{"formula": "substitutional Pd on the Zr site in amorphous Zr₄₁Si₁₁N₄₈", "case": "averaged over sites", "xc": "RPBE on r²SCAN geometries", "remark": "not checked against measurements; a learned potential made the glass; other atoms move most in some hops; some hops don't start from their lowest state; sites were chosen for an easy hop of the host's atom", "barrier to hop into a neighbouring Zr vacancy [eV]": 0.52}